| compound | space group | system | theory | result |
|---|---|---|---|---|
| BaPd2GeAs | I4/mmm | neutral Pd vacancy (5-fold site), 30-atom cell | HSE06 hybrid DFT | near-Fermi-level density of states (DOS, window half-width ≈ 0.4 eV) 0.314 states/eV per atom |
| Au4In10Bi | P-1, triclinic | neutral Bi_Au center (site 2 of 2), periodic cell with 30 atoms | DFT-LDA | near-Fermi-level density of states (DOS, window half-width ≈ 0.4 eV) 0.377 states/eV per atom |
| ZrPd6Au2 | C2/m, monoclinic | - | r2SCAN meta-GGA | near-Fermi-level density of states (DOS, window half-width ≈ 0.4 eV) 0.494 states/eV per atom |
| CaNi4O8 | R-3m, rhombohedral | S_Ni center (site 1 of 2), 1 out of 8 | r2SCAN meta-GGA | near-Fermi-level density of states (DOS, window half-width ≈ 0.4 eV) 0.283 states/eV per atom; spin polarisation of the electronic states near the Fermi level 25.11 %; net spin magnetisation per cell 5.678 μB; largest local spin magnetic moment μ_spin 1.700 μB |
| RuIr7 | Fm-3m, cubic | neutral Ru_Ir center (next to 12 Ir), periodic cell with 32 atoms | HSE06 hybrid DFT | near-Fermi-level density of states (DOS, window half-width ≈ 0.4 eV) 0.748 states/eV per atom |
| Hf3Ge2 | P4/mbm, tetragonal | Mn_Ge center, 1 out of 12 | r2SCAN meta-GGA | near-Fermi-level density of states (DOS, window half-width ≈ 0.4 eV) 0.621 states/eV per atom; spin polarisation of the electronic states near the Fermi level 6.15 %; largest local spin magnetic moment μ_spin 3.359 μB |
| Ra2SrPtO6 | Fm-3m | - | BEEF-vdW | near-Fermi-level density of states (DOS, window half-width ≈ 0.4 eV) 0.716 states/eV per atom |
| InAu2Sb | P4/mmm, tetragonal | - | HSE12s | near-Fermi-level density of states (DOS, window half-width ≈ 0.4 eV) 0.350 states/eV per atom |